Relaxed structures from a DFT study of C at the Σ5 (210)[001] symmetric tilt grain boundary in fcc Au

They can include metastable forms and reference structures, such as a clean host or a free molecule. Learned potentials proposed many of the starting structures, and made any amorphous part.

A periodic cell (Au116C), relaxed in r2SCAN with the first 14 atoms held:
117
Lattice="8.249 0 0 0 9.2226 0 0 0 27.4484" pbc="T T T"
Au 1.565 3.724 0.496
Au 4.618 3.721 0.494
Au 3.091 1.327 0.609
Au 7.217 8.387 0.556
Au 7.221 1.814 1.338
Au 5.208 6.375 1.347
Au 0.982 6.38 1.353
Au 0.982 1.768 26.095
Au 5.208 1.764 26.102
Au 7.221 6.426 26.11
Au 3.091 5.938 26.84
Au 7.217 3.776 26.893
Au 1.565 8.335 26.952
Au 4.618 8.333 26.954
Au 1.125 0.033 2.176
Au 5.071 0.04 2.179
Au 7.225 4.544 2.203
Au 3.1 4.752 2.499
Au 1.072 2.758 3.103
Au 5.139 2.762 3.107
Au 3.105 7.472 3.131
Au 7.225 7.374 3.175
Au 7.236 0.916 4.044
Au 3.107 0.985 3.997
Au 0.996 5.543 4.138
Au 5.228 5.536 4.135
Au 7.243 3.666 5.013
Au 1.06 8.328 4.97
Au 5.168 8.323 4.973
Au 3.12 3.667 5.076
Au 1.057 1.853 5.893
Au 5.189 1.853 5.878
Au 3.129 6.463 5.909
Au 7.238 6.478 5.941
Au 3.118 0.021 6.799
Au 7.261 0.021 6.809
Au 1.063 4.616 6.855
Au 5.196 4.609 6.876
Au 1.073 7.389 7.729
Au 3.14 2.771 7.798
Au 7.261 2.768 7.789
Au 5.192 7.402 7.751
Au 5.205 0.948 8.606
Au 1.073 0.961 8.688
Au 3.151 5.548 8.679
Au 7.261 5.54 8.677
Au 3.081 8.316 9.541
Au 1.08 3.723 9.578
Au 7.328 8.317 9.562
Au 5.231 3.646 9.678
Au 3.205 1.853 10.549
Au 5.244 6.387 10.514
Au 1.082 6.487 10.519
Au 7.242 1.85 10.592
Au 5.205 9.1 11.208
Au 3.227 4.619 11.431
Au 7.237 4.606 11.469
Au 1.1 0.069 11.557
Au 1.145 2.834 12.24
Au 3.16 7.428 12.287
Au 7.313 7.437 12.364
Au 5.215 3.19 12.897
Au 3.578 0.857 13.185
Au 6.78 0.856 13.191
Au 1.05 5.441 13.167
Au 3.834 5.397 14.101
Au 6.646 5.426 14.149
Au 1.033 1.135 14.338
Au 5.196 7.939 14.292
Au 0.887 7.663 14.919
C 2.026 5.923 15.04
Au 3.215 2.787 15.12
Au 7.093 2.807 15.111
Au 7.085 0.024 15.929
Au 3.193 9.21 15.909
Au 0.941 4.451 16.023
Au 5.184 4.519 16.312
Au 3.129 6.486 16.816
Au 7.195 6.471 16.789
Au 1.016 1.786 17.028
Au 5.132 1.755 16.989
Au 5.159 8.207 17.752
Au 1.022 8.257 17.772
Au 3.055 3.662 17.923
Au 7.255 3.643 17.951
Au 7.192 0.846 18.768
Au 3.098 0.858 18.768
Au 1.025 5.525 18.762
Au 5.161 5.54 18.883
Au 3.089 7.328 19.613
Au 7.231 7.331 19.642
Au 1.044 2.732 19.744
Au 5.146 2.747 19.73
Au 1.028 9.171 20.555
Au 5.155 9.171 20.576
Au 3.085 4.599 20.663
Au 7.229 4.593 20.666
Au 3.1 1.816 21.544
Au 7.216 1.821 21.505
Au 1.032 6.432 21.549
Au 5.165 6.441 21.587
Au 7.224 8.249 22.428
Au 3.088 8.252 22.355
Au 1.043 3.685 22.491
Au 5.148 3.687 22.488
Au 0.974 0.901 23.302
Au 5.213 0.903 23.311
Au 7.227 5.51 23.413
Au 3.094 5.58 23.455
Au 7.216 2.742 24.274
Au 3.094 2.844 24.325
Au 1.063 7.358 24.343
Au 5.126 7.363 24.347
Au 3.091 0.127 24.939
Au 7.219 9.151 25.243
Au 1.121 4.642 25.273
Au 5.066 4.642 25.269

A periodic cell (Au116C), relaxed in r2SCAN with the first 14 atoms held:
117
Lattice="8.249 0 0 0 9.2226 0 0 0 27.4484" pbc="T T T"
Au 1.565 3.724 0.496
Au 4.618 3.721 0.494
Au 3.091 1.327 0.609
Au 7.217 8.387 0.556
Au 7.221 1.814 1.338
Au 5.208 6.375 1.347
Au 0.982 6.38 1.353
Au 0.982 1.768 26.095
Au 5.208 1.764 26.102
Au 7.221 6.426 26.11
Au 3.091 5.938 26.84
Au 7.217 3.776 26.893
Au 1.565 8.335 26.952
Au 4.618 8.333 26.954
Au 1.114 0.038 2.176
Au 5.065 0.04 2.181
Au 7.215 4.546 2.204
Au 3.093 4.754 2.5
Au 1.057 2.762 3.105
Au 5.125 2.763 3.105
Au 3.091 7.476 3.125
Au 7.212 7.376 3.177
Au 7.212 0.92 4.047
Au 3.088 0.988 3.991
Au 0.972 5.544 4.137
Au 5.205 5.542 4.137
Au 7.211 3.671 5.013
Au 1.036 8.331 4.97
Au 5.141 8.328 4.974
Au 3.084 3.672 5.078
Au 1.022 1.857 5.89
Au 5.148 1.86 5.877
Au 3.09 6.47 5.903
Au 7.201 6.484 5.946
Au 3.076 0.026 6.804
Au 7.218 0.032 6.804
Au 1.012 4.624 6.854
Au 5.146 4.617 6.876
Au 1.033 7.397 7.731
Au 3.08 2.773 7.803
Au 7.198 2.784 7.783
Au 5.131 7.41 7.751
Au 5.138 0.956 8.607
Au 1.02 0.97 8.686
Au 3.08 5.552 8.675
Au 7.189 5.554 8.683
Au 7.264 8.324 9.531
Au 1.016 3.733 9.575
Au 3.016 8.326 9.571
Au 5.119 3.657 9.683
Au 7.145 1.864 10.546
Au 5.104 6.396 10.516
Au 1.022 6.495 10.521
Au 3.109 1.861 10.587
Au 5.143 9.111 11.208
Au 7.13 4.633 11.432
Au 3.117 4.612 11.473
Au 1.012 0.079 11.557
Au 0.956 2.844 12.233
Au 7.198 7.436 12.273
Au 3.04 7.45 12.377
Au 5.149 3.204 12.902
Au 3.577 0.875 13.191
Au 6.784 0.864 13.178
Au 1.056 5.447 13.174
Au 6.522 5.422 14.103
Au 3.708 5.438 14.154
Au 1.073 1.153 14.337
Au 5.161 7.954 14.288
Au 1.232 7.681 14.916
C 0.08 5.955 15.048
Au 3.259 2.82 15.117
Au 7.13 2.798 15.111
Au 3.274 0.04 15.931
Au 7.169 9.217 15.902
Au 1.147 4.453 16.015
Au 5.176 4.527 16.309
Au 3.159 6.473 16.794
Au 7.225 6.491 16.823
Au 1.089 1.794 17.028
Au 5.223 1.764 16.991
Au 5.196 8.214 17.745
Au 1.082 8.263 17.768
Au 3.098 3.653 17.944
Au 7.295 3.661 17.93
Au 3.158 0.852 18.774
Au 7.253 0.856 18.76
Au 1.072 5.528 18.759
Au 5.19 5.543 18.883
Au 3.115 7.332 19.626
Au 7.258 7.334 19.624
Au 1.071 2.735 19.743
Au 5.186 2.752 19.735
Au 1.056 9.173 20.554
Au 5.197 9.172 20.572
Au 3.113 4.601 20.67
Au 7.261 4.603 20.659
Au 3.125 1.815 21.54
Au 7.239 1.826 21.506
Au 1.052 6.438 21.548
Au 5.179 6.441 21.59
Au 7.247 8.248 22.421
Au 3.113 8.258 22.362
Au 1.059 3.69 22.488
Au 5.171 3.688 22.491
Au 0.995 0.903 23.297
Au 5.229 0.899 23.311
Au 7.238 5.512 23.411
Au 3.101 5.583 23.459
Au 7.229 2.738 24.277
Au 3.103 2.846 24.317
Au 1.07 7.36 24.343
Au 5.136 7.362 24.346
Au 3.098 0.132 24.944
Au 7.229 9.151 25.241
Au 1.123 4.641 25.27
Au 5.07 4.643 25.27

A periodic cell (Au116C), relaxed in r2SCAN with the first 14 atoms held:
117
Lattice="8.249 0 0 0 9.2226 0 0 0 27.4484" pbc="T T T"
Au 1.565 3.724 0.496
Au 4.618 3.721 0.494
Au 3.091 1.327 0.609
Au 7.217 8.387 0.556
Au 7.221 1.814 1.338
Au 5.208 6.375 1.347
Au 0.982 6.38 1.353
Au 0.982 1.768 26.095
Au 5.208 1.764 26.102
Au 7.221 6.426 26.11
Au 3.091 5.938 26.84
Au 7.217 3.776 26.893
Au 1.565 8.335 26.952
Au 4.618 8.333 26.954
Au 1.115 0.034 2.177
Au 5.068 0.037 2.177
Au 7.215 4.543 2.207
Au 3.092 4.745 2.504
Au 1.059 2.754 3.107
Au 5.128 2.755 3.11
Au 3.094 7.465 3.112
Au 7.212 7.36 3.176
Au 7.216 0.905 4.041
Au 3.089 0.976 3.991
Au 0.972 5.52 4.142
Au 5.205 5.518 4.147
Au 7.217 3.651 5.022
Au 1.042 8.307 4.96
Au 5.135 8.31 4.961
Au 3.093 3.648 5.088
Au 1.029 1.827 5.896
Au 5.146 1.837 5.882
Au 3.082 6.435 5.898
Au 7.206 6.451 5.936
Au 7.216 0 6.784
Au 3.069 9.217 6.809
Au 1.028 4.57 6.883
Au 5.147 4.572 6.905
Au 1.018 7.374 7.72
Au 5.112 7.373 7.707
Au 3.068 2.734 7.847
Au 7.222 2.739 7.783
Au 5.117 0.913 8.597
Au 1.018 0.928 8.695
Au 3.043 5.518 8.679
Au 7.225 5.512 8.664
Au 7.194 8.293 9.505
Au 2.987 8.288 9.598
Au 5.184 3.629 9.655
Au 1.013 3.67 9.693
Au 5.1 6.408 10.432
Au 0.951 6.53 10.519
Au 7.155 1.822 10.553
Au 2.952 1.722 10.791
Au 5.106 9.079 11.222
C 4.192 3.22 11.438
Au 0.864 0.035 11.531
Au 7.117 4.663 11.461
Au 2.999 4.87 11.544
Au 7.084 7.392 12.33
Au 0.758 2.845 12.482
Au 2.917 7.584 12.524
Au 6.775 0.787 13.236
Au 5.256 3.25 13.181
Au 0.922 5.545 13.21
Au 3.835 0.819 13.43
Au 1.17 0.825 14.261
Au 3.568 5.51 14.267
Au 6.658 5.476 14.253
Au 5.203 7.829 14.536
Au 3.067 2.848 15.132
Au 7.329 2.831 15.054
Au 1.178 7.428 15.149
Au 7.252 9.196 15.931
Au 1.08 4.684 15.968
Au 3.226 0.008 16.053
Au 5.167 4.454 16.249
Au 7.248 6.47 16.839
Au 5.256 1.759 16.895
Au 1.067 1.862 16.925
Au 3.204 6.461 16.921
Au 1.081 8.313 17.846
Au 5.244 8.252 17.77
Au 3.074 3.688 17.927
Au 7.311 3.694 17.882
Au 7.27 0.914 18.746
Au 3.156 0.926 18.773
Au 1.06 5.562 18.78
Au 5.214 5.551 18.837
Au 1.065 2.764 19.72
Au 5.192 2.775 19.684
Au 3.138 7.371 19.657
Au 7.26 7.375 19.661
Au 7.254 4.62 20.642
Au 1.062 9.213 20.583
Au 5.204 9.213 20.568
Au 3.119 4.624 20.655
Au 3.129 1.845 21.536
Au 7.235 1.852 21.5
Au 1.054 6.454 21.561
Au 5.188 6.458 21.569
Au 3.122 8.275 22.37
Au 7.244 8.268 22.438
Au 1.056 3.704 22.475
Au 5.169 3.703 22.472
Au 0.992 0.924 23.305
Au 5.228 0.916 23.311
Au 7.234 5.519 23.405
Au 3.106 5.592 23.455
Au 7.226 2.753 24.272
Au 3.105 2.858 24.313
Au 1.073 7.367 24.344
Au 5.136 7.369 24.343
Au 3.098 0.142 24.947
Au 7.224 9.155 25.245
Au 1.124 4.644 25.268
Au 5.072 4.647 25.267

A periodic cell (Au116C), relaxed in r2SCAN with the first 14 atoms held:
117
Lattice="8.249 0 0 0 9.2226 0 0 0 27.4484" pbc="T T T"
Au 1.565 3.724 0.496
Au 4.618 3.721 0.494
Au 3.091 1.327 0.609
Au 7.217 8.387 0.556
Au 7.221 1.814 1.338
Au 5.208 6.375 1.347
Au 0.982 6.38 1.353
Au 0.982 1.768 26.095
Au 5.208 1.764 26.102
Au 7.221 6.426 26.11
Au 3.091 5.938 26.84
Au 7.217 3.776 26.893
Au 1.565 8.335 26.952
Au 4.618 8.333 26.954
Au 1.117 0.028 2.179
Au 5.065 0.031 2.18
Au 7.213 4.539 2.205
Au 3.092 4.745 2.502
Au 1.056 2.749 3.108
Au 5.123 2.747 3.104
Au 3.092 7.459 3.128
Au 7.214 7.353 3.177
Au 7.219 0.898 4.042
Au 3.088 0.967 3.994
Au 0.975 5.515 4.147
Au 5.207 5.517 4.14
Au 7.218 3.639 5.019
Au 1.036 8.296 4.97
Au 5.143 8.295 4.969
Au 3.09 3.642 5.075
Au 1.028 1.817 5.903
Au 5.155 1.819 5.869
Au 3.094 6.431 5.914
Au 7.212 6.439 5.949
Au 3.075 9.2 6.799
Au 7.224 9.203 6.798
Au 1.026 4.571 6.875
Au 5.149 4.564 6.876
Au 1.037 7.34 7.737
Au 5.146 7.346 7.744
Au 3.087 2.713 7.805
Au 7.216 2.718 7.785
Au 5.145 0.895 8.586
Au 1.023 0.905 8.712
Au 3.098 5.48 8.699
Au 7.202 5.475 8.69
Au 7.266 8.249 9.535
Au 3.041 8.261 9.549
Au 1.034 3.659 9.594
Au 5.16 3.575 9.665
Au 5.154 6.327 10.511
Au 1.02 6.404 10.517
Au 3.15 1.787 10.621
Au 7.156 1.8 10.592
Au 5.173 9.08 11.186
Au 3.214 4.509 11.494
Au 7.125 4.55 11.48
Au 0.956 9.205 11.498
Au 1.022 2.766 12.218
Au 3.202 7.292 12.301
Au 7.164 7.375 12.354
Au 5.18 3.164 13.056
Au 1.05 5.335 13.156
Au 6.663 0.799 13.29
C 1.988 8.725 13.298
Au 3.755 0.764 13.36
Au 3.679 5.378 14.2
Au 6.704 5.384 14.16
Au 1.026 1.098 14.367
Au 5.259 7.761 14.615
Au 1.11 7.503 14.854
Au 7.264 2.841 15.146
Au 3.178 2.814 15.178
Au 1.117 4.711 15.914
Au 7.21 0.043 15.993
Au 3.256 0.045 16.081
Au 5.225 4.545 16.283
Au 7.335 6.513 16.707
Au 3.176 6.509 16.78
Au 5.23 1.82 17.007
Au 1.078 1.943 17.012
Au 5.256 8.217 17.757
Au 1.091 8.318 17.754
Au 3.103 3.749 17.925
Au 7.313 3.754 17.934
Au 1.082 5.597 18.728
Au 3.137 0.944 18.793
Au 7.277 0.925 18.776
Au 5.213 5.577 18.865
Au 3.139 7.391 19.606
Au 7.283 7.382 19.617
Au 1.078 2.804 19.749
Au 5.194 2.798 19.733
Au 1.07 9.221 20.564
Au 5.204 9.214 20.552
Au 3.119 4.655 20.658
Au 7.273 4.651 20.662
Au 3.13 1.86 21.547
Au 7.245 1.867 21.512
Au 1.064 6.479 21.533
Au 5.194 6.478 21.572
Au 3.125 8.284 22.355
Au 7.252 8.284 22.417
Au 1.066 3.725 22.495
Au 5.173 3.722 22.487
Au 0.999 0.93 23.301
Au 5.23 0.921 23.304
Au 7.243 5.537 23.407
Au 3.106 5.604 23.454
Au 7.227 2.758 24.278
Au 3.11 2.862 24.32
Au 1.074 7.375 24.336
Au 5.141 7.38 24.338
Au 3.099 0.143 24.943
Au 7.227 9.158 25.238
Au 1.125 4.65 25.272
Au 5.073 4.654 25.268

A periodic cell (Au116C), relaxed in r2SCAN with the first 14 atoms held:
117
Lattice="8.249 0 0 0 9.2226 0 0 0 27.4484" pbc="T T T"
Au 1.565 3.724 0.496
Au 4.618 3.721 0.494
Au 3.091 1.327 0.609
Au 7.217 8.387 0.556
Au 7.221 1.814 1.338
Au 5.208 6.375 1.347
Au 0.982 6.38 1.353
Au 0.982 1.768 26.095
Au 5.208 1.764 26.102
Au 7.221 6.426 26.11
Au 3.091 5.938 26.84
Au 7.217 3.776 26.893
Au 1.565 8.335 26.952
Au 4.618 8.333 26.954
Au 1.122 0.028 2.181
Au 5.07 0.037 2.178
Au 7.224 4.542 2.205
Au 3.1 4.747 2.502
Au 1.07 2.753 3.107
Au 5.138 2.754 3.106
Au 3.104 7.463 3.128
Au 7.229 7.358 3.176
Au 7.237 0.901 4.043
Au 3.103 0.973 3.992
Au 0.993 5.521 4.148
Au 5.227 5.521 4.138
Au 7.241 3.643 5.013
Au 1.062 8.3 4.971
Au 5.171 8.301 4.967
Au 3.113 3.648 5.08
Au 1.055 1.824 5.904
Au 5.184 1.826 5.869
Au 3.124 6.432 5.911
Au 7.237 6.448 5.952
Au 3.114 9.208 6.789
Au 7.265 9.21 6.804
Au 1.051 4.579 6.875
Au 5.197 4.571 6.876
Au 1.07 7.348 7.738
Au 5.179 7.355 7.744
Au 3.126 2.722 7.797
Au 7.255 2.727 7.793
Au 5.202 0.904 8.583
Au 1.069 0.915 8.71
Au 3.14 5.485 8.684
Au 7.248 5.487 8.705
Au 3.079 8.26 9.539
Au 7.308 8.272 9.544
Au 1.064 3.666 9.598
Au 5.194 3.585 9.664
Au 5.192 6.337 10.507
Au 1.084 6.412 10.519
Au 3.195 1.811 10.585
Au 7.204 1.8 10.628
Au 5.174 9.091 11.182
Au 7.143 4.523 11.503
Au 3.233 4.557 11.475
Au 1.158 9.218 11.499
Au 1.089 2.774 12.229
Au 7.148 7.3 12.287
Au 3.187 7.387 12.367
Au 5.185 3.181 13.062
Au 1.069 5.345 13.159
Au 3.687 0.821 13.284
C 0.108 8.736 13.286
Au 6.591 0.768 13.357
Au 3.658 5.386 14.159
Au 6.689 5.394 14.209
Au 1.074 1.091 14.372
Au 5.088 7.768 14.602
Au 0.921 7.497 14.869
Au 3.077 2.846 15.142
Au 7.171 2.813 15.185
Au 0.979 4.711 15.916
Au 3.134 0.036 15.988
Au 7.08 0.039 16.077
Au 5.127 4.543 16.282
Au 3.01 6.509 16.706
Au 7.166 6.503 16.804
Au 5.108 1.815 17.006
Au 1.016 1.942 17.012
Au 5.084 8.213 17.756
Au 1.005 8.317 17.754
Au 7.236 3.739 17.939
Au 3.03 3.756 17.926
Au 1.009 5.591 18.733
Au 3.057 0.925 18.78
Au 7.2 0.936 18.789
Au 5.13 5.572 18.869
Au 3.055 7.377 19.602
Au 7.201 7.391 19.623
Au 1.026 2.803 19.748
Au 5.125 2.792 19.736
Au 1.007 9.219 20.562
Au 5.136 9.211 20.552
Au 7.216 4.649 20.658
Au 3.066 4.65 20.669
Au 3.084 1.855 21.548
Au 7.2 1.866 21.514
Au 1.015 6.475 21.533
Au 5.144 6.477 21.574
Au 3.076 8.283 22.353
Au 7.207 8.28 22.418
Au 1.031 3.722 22.497
Au 5.14 3.718 22.486
Au 0.969 0.925 23.302
Au 5.199 0.922 23.303
Au 7.216 5.535 23.405
Au 3.083 5.603 23.46
Au 7.209 2.759 24.277
Au 3.091 2.862 24.325
Au 1.053 7.377 24.333
Au 5.123 7.378 24.339
Au 3.09 0.14 24.944
Au 7.215 9.158 25.238
Au 1.117 4.653 25.274
Au 5.066 4.652 25.268

A periodic cell (Au116C), relaxed in r2SCAN with the first 14 atoms held:
117
Lattice="8.249 0 0 0 9.2226 0 0 0 27.4484" pbc="T T T"
Au 1.565 3.724 0.496
Au 4.618 3.721 0.494
Au 3.091 1.327 0.609
Au 7.217 8.387 0.556
Au 7.221 1.814 1.338
Au 5.208 6.375 1.347
Au 0.982 6.38 1.353
Au 0.982 1.768 26.095
Au 5.208 1.764 26.102
Au 7.221 6.426 26.11
Au 3.091 5.938 26.84
Au 7.217 3.776 26.893
Au 1.565 8.335 26.952
Au 4.618 8.333 26.954
Au 1.12 0.031 2.176
Au 5.066 0.033 2.178
Au 7.218 4.543 2.207
Au 3.095 4.745 2.505
Au 1.06 2.751 3.106
Au 5.127 2.753 3.107
Au 3.096 7.462 3.13
Au 7.216 7.357 3.177
Au 7.224 0.901 4.044
Au 3.092 0.976 3.99
Au 0.977 5.518 4.147
Au 5.214 5.521 4.144
Au 7.221 3.642 5.02
Au 1.04 8.305 4.962
Au 5.154 8.304 4.968
Au 3.088 3.65 5.087
Au 1.03 1.83 5.903
Au 5.161 1.832 5.873
Au 3.098 6.434 5.903
Au 7.221 6.44 5.953
Au 3.082 9.213 6.784
Au 7.235 9.214 6.801
Au 1.016 4.57 6.891
Au 5.171 4.574 6.881
Au 1.038 7.352 7.728
Au 5.16 7.364 7.724
Au 3.088 2.73 7.815
Au 7.23 2.724 7.811
Au 5.163 0.914 8.587
Au 1.041 0.925 8.698
Au 3.086 5.493 8.654
Au 7.23 5.482 8.733
Au 3.058 8.269 9.52
Au 7.281 8.3 9.529
Au 5.181 3.585 9.649
Au 1.005 3.643 9.673
Au 1.042 6.426 10.516
Au 5.181 6.381 10.467
Au 3.14 1.837 10.616
Au 7.211 1.804 10.692
Au 5.141 9.092 11.181
Au 3.183 4.619 11.383
Au 1.097 0.038 11.488
Au 7.022 4.554 11.566
Au 7.298 7.464 12.247
Au 3.117 7.385 12.327
Au 1.192 2.771 12.437
Au 5.015 3.027 12.802
Au 3.556 0.718 13.276
Au 6.556 0.698 13.336
Au 1.265 5.52 13.263
C 7.985 4.051 13.38
Au 3.907 5.386 14.061
Au 0.948 0.741 14.25
Au 6.779 5.72 14.272
Au 5.085 7.851 14.638
Au 7.205 2.872 14.95
Au 3.131 2.841 15.026
Au 0.968 7.399 15.204
Au 7.158 0.025 16.029
Au 3.098 0.072 15.999
Au 1.133 4.679 16.057
Au 5.227 4.517 16.245
Au 3.215 6.5 16.741
Au 5.202 1.811 16.862
Au 1.039 1.903 16.873
Au 7.197 6.477 16.963
Au 5.144 8.286 17.78
Au 3.101 3.687 17.87
Au 7.307 3.681 17.893
Au 1.065 8.328 17.856
Au 3.128 0.94 18.756
Au 7.232 0.928 18.757
Au 1.081 5.57 18.786
Au 5.169 5.563 18.851
Au 3.118 7.375 19.629
Au 1.071 2.773 19.699
Au 5.173 2.783 19.683
Au 7.238 7.388 19.683
Au 1.051 0.005 20.578
Au 3.111 4.626 20.64
Au 7.248 4.628 20.641
Au 5.18 9.219 20.573
Au 3.119 1.853 21.532
Au 7.23 1.869 21.491
Au 1.05 6.466 21.552
Au 5.173 6.465 21.576
Au 3.109 8.282 22.367
Au 7.234 8.281 22.442
Au 1.056 3.711 22.472
Au 5.164 3.712 22.472
Au 0.988 0.931 23.3
Au 5.221 0.928 23.308
Au 7.234 5.526 23.404
Au 3.101 5.595 23.447
Au 7.225 2.759 24.27
Au 3.101 2.863 24.314
Au 1.07 7.374 24.338
Au 5.131 7.373 24.344
Au 3.096 0.146 24.948
Au 7.223 9.156 25.243
Au 1.123 4.651 25.267
Au 5.069 4.65 25.267

A periodic cell (Au115C), relaxed in r2SCAN with the first 14 atoms held:
116
Lattice="8.249 0 0 0 9.2226 0 0 0 27.4484" pbc="T T T"
Au 1.565 3.724 0.496
Au 4.618 3.721 0.494
Au 3.091 1.327 0.609
Au 7.217 8.387 0.556
Au 7.221 1.814 1.338
Au 5.208 6.375 1.347
Au 0.982 6.38 1.353
Au 0.982 1.768 26.095
Au 5.208 1.764 26.102
Au 7.221 6.426 26.11
Au 3.091 5.938 26.84
Au 7.217 3.776 26.893
Au 1.565 8.335 26.952
Au 4.618 8.333 26.954
Au 1.124 0.034 2.188
Au 5.065 0.039 2.19
Au 7.222 4.551 2.217
Au 3.096 4.753 2.512
Au 1.064 2.768 3.123
Au 5.14 2.77 3.119
Au 7.223 7.37 3.188
Au 3.102 7.471 3.163
Au 3.099 0.997 4.011
Au 7.23 0.928 4.061
Au 0.993 5.546 4.173
Au 5.215 5.544 4.164
Au 7.239 3.68 5.05
Au 1.046 8.335 4.989
Au 5.169 8.333 4.992
Au 3.108 3.687 5.11
Au 1.042 1.872 5.927
Au 5.177 1.871 5.897
Au 3.105 6.469 5.954
Au 7.225 6.471 5.986
Au 3.098 0.037 6.817
Au 7.248 0.033 6.838
Au 1.04 4.613 6.946
Au 5.187 4.622 6.929
Au 3.109 2.793 7.846
Au 1.03 7.396 7.768
Au 5.159 7.413 7.772
Au 7.253 2.805 7.869
Au 5.199 0.988 8.61
Au 1.027 0.981 8.709
Au 3.093 5.554 8.743
Au 7.232 5.561 8.78
Au 3.027 8.324 9.551
Au 7.263 8.333 9.605
Au 5.192 3.662 9.725
Au 1.125 3.735 9.769
Au 3.146 1.919 10.622
Au 5.082 6.483 10.561
Au 1.018 6.489 10.658
Au 7.205 1.792 10.858
Au 5.124 9.173 11.198
Au 1.121 0.081 11.486
C 0.121 3.319 11.547
Au 3.211 4.651 11.585
Au 6.998 4.848 11.621
Au 3.024 7.46 12.422
Au 7.278 7.596 12.451
Au 3.535 0.915 13.202
Au 5.123 3.461 13.294
Au 1.16 3.566 13.271
Au 6.382 0.868 13.445
Au 0.89 0.87 14.152
Au 3.229 5.457 14.249
Au 7.079 5.554 14.29
Au 5.105 7.639 14.443
Au 1.048 7.343 14.685
Au 3.085 2.756 15.178
Au 7.244 2.829 15.154
Au 3.115 9.128 15.818
Au 7.17 9.07 15.908
Au 1.041 4.68 15.983
Au 5.166 4.571 16.105
Au 5.168 1.747 16.828
Au 3.112 6.487 16.837
Au 1.031 1.794 16.884
Au 7.226 6.453 16.912
Au 5.144 8.249 17.715
Au 1.043 8.265 17.724
Au 3.086 3.697 17.866
Au 7.248 3.686 17.888
Au 3.107 0.896 18.659
Au 7.215 0.89 18.681
Au 1.048 5.539 18.774
Au 5.152 5.539 18.788
Au 3.095 7.372 19.611
Au 7.221 7.371 19.642
Au 1.047 2.743 19.66
Au 5.156 2.746 19.652
Au 1.036 9.205 20.522
Au 5.159 9.207 20.524
Au 3.097 4.611 20.621
Au 7.219 4.613 20.624
Au 3.099 1.83 21.483
Au 7.223 1.837 21.46
Au 5.156 6.449 21.542
Au 1.032 6.452 21.542
Au 3.096 8.274 22.344
Au 1.037 3.696 22.444
Au 5.153 3.692 22.447
Au 7.221 8.269 22.401
Au 0.983 0.917 23.28
Au 5.21 0.915 23.286
Au 7.221 5.518 23.396
Au 3.093 5.587 23.434
Au 7.218 2.746 24.258
Au 3.096 2.848 24.278
Au 1.06 7.368 24.335
Au 5.128 7.364 24.328
Au 3.093 0.137 24.937
Au 7.218 9.153 25.225
Au 1.123 4.636 25.256
Au 5.065 4.638 25.253

A slab (Au116C), relaxed in r2SCAN with the first 14 atoms held:
117
Lattice="8.249 0 0 0 9.2226 0 0 0 39.73" pbc="T T F"
Au 5.315 1.647 18.042
Au 1.077 1.665 17.986
Au 7.352 6.333 17.99
Au 7.306 3.704 18.808
Au 3.163 5.833 18.756
Au 1.633 8.233 18.85
Au 4.664 8.226 18.871
Au 1.645 3.607 19.847
Au 4.696 3.619 19.857
Au 7.263 8.276 19.896
Au 3.159 1.224 19.983
Au 7.235 1.705 20.655
Au 1.012 6.257 20.672
Au 5.258 6.273 20.717
Au 1.112 0.82 6.372
C 1.113 2.899 6.48
Au 3.123 2.734 7.113
Au 7.358 2.737 7.118
Au 1.117 7.397 7.073
Au 1.118 4.708 7.541
Au 3.234 9.018 7.85
Au 7.245 9.013 7.843
Au 5.241 4.363 7.915
Au 5.242 1.601 8.493
Au 7.25 6.249 8.612
Au 3.235 6.251 8.617
Au 1.127 1.71 9.134
Au 5.243 8.09 9.517
Au 3.18 3.602 9.809
Au 7.322 3.597 9.814
Au 1.122 8.153 9.792
Au 3.308 0.797 10.644
Au 7.188 0.793 10.634
Au 1.126 5.431 10.574
Au 5.254 5.458 10.602
Au 3.212 7.256 11.495
Au 7.29 7.262 11.508
Au 5.246 2.677 11.584
Au 1.143 2.703 11.699
Au 1.12 9.122 12.447
Au 3.209 4.536 12.518
Au 7.303 4.542 12.509
Au 5.253 9.081 12.475
Au 3.21 1.74 13.442
Au 7.298 1.756 13.396
Au 5.256 6.347 13.421
Au 1.127 6.351 13.397
Au 3.183 8.159 14.256
Au 7.317 8.161 14.312
Au 1.141 3.623 14.394
Au 5.251 3.607 14.387
Au 1.072 0.824 15.176
Au 5.31 0.817 15.215
Au 7.311 5.427 15.282
Au 3.201 5.487 15.326
Au 7.309 2.66 16.185
Au 3.212 2.756 16.233
Au 1.166 7.265 16.215
Au 5.227 7.274 16.24
Au 3.179 0.037 16.84
Au 7.322 9.058 17.131
Au 1.225 4.536 17.16
Au 5.16 4.57 17.19
Au 1.153 9.148 21.529
Au 7.26 4.435 21.581
Au 5.12 9.133 21.559
Au 3.146 4.65 21.863
Au 1.094 2.651 22.456
Au 5.172 2.65 22.481
Au 7.273 7.255 22.536
Au 3.122 7.364 22.5
Au 3.132 0.88 23.341
Au 7.267 0.815 23.381
Au 1.028 5.432 23.505
Au 5.258 5.436 23.521
Au 1.081 8.212 24.349
Au 5.197 8.208 24.347
Au 3.139 3.57 24.446
Au 7.268 3.56 24.384
Au 1.09 1.74 25.251
Au 5.194 1.741 25.255
Au 3.142 6.353 25.292
Au 7.272 6.358 25.349
Au 7.266 9.143 26.137
Au 3.144 9.131 26.175
Au 1.07 4.506 26.264
Au 5.222 4.504 26.268
Au 7.273 2.671 27.133
Au 1.108 7.278 27.127
Au 5.185 7.28 27.128
Au 3.146 2.679 27.174
Au 1.088 0.859 28.011
Au 5.209 0.856 28.008
Au 3.15 5.381 28.098
Au 7.272 5.376 28.155
Au 7.274 8.18 28.875
Au 3.146 8.19 28.996
Au 1.1 3.597 29.094
Au 5.201 3.595 29.095
Au 1.101 6.34 29.844
Au 5.195 6.34 29.844
Au 3.15 1.806 29.898
Au 7.275 1.826 29.874
Au 1.026 9.104 30.625
Au 5.271 9.104 30.622
Au 7.272 4.475 31.237
Au 1.793 4.405 31.824
Au 4.502 4.409 31.832
Au 3.148 6.903 31.914
Au 0.406 2.145 32.387
Au 5.884 2.143 32.381
Au 0.389 6.678 32.545
Au 5.906 6.678 32.544
Au 3.145 2.144 32.717
Au 7.271 9.029 32.835
Au 1.785 9.011 33.262
Au 4.505 9.011 33.258
